the gas-phase reaction Ti(GeH3)(NMe2)3 → Ti(NMe2)3 + GeH3 was studied in CCSD(T)//PBE0-D3(BJ) (remark: not checked against measurements), where its bond dissociation enthalpy at 298 K equals 262.8 kJ/mol.

Within ωB97M(2)//PBE0-D3(BJ), the gas-phase reaction SiI → Si + I is found to have a bond dissociation enthalpy at 298 K of 294.2 kJ/mol.

Within r2SCAN-D4//PBE0-D3(BJ), the gas-phase reaction VPh4 → VPh3 + Ph (remark: not checked against measurements) is found to have a bond dissociation enthalpy at 298 K of 264.9 kJ/mol.

the gas-phase reaction TaCl2(OH)3 → TaCl2(OH)2 + OH was studied in r2SCAN-D4//PBE0-D3(BJ) (remark: not checked against measurements), where its bond dissociation enthalpy at 298 K equals 452.7 kJ/mol.